C in Fd-3m, Sn on C's site next to interstitial C, charge -1, Cs symmetry; HSE06 at r²SCAN's lattice (remark: the defect has a further local mode, which wasn't calculated); mean distance from C to 2 C neighbours (for the defect's C) 1.350 Å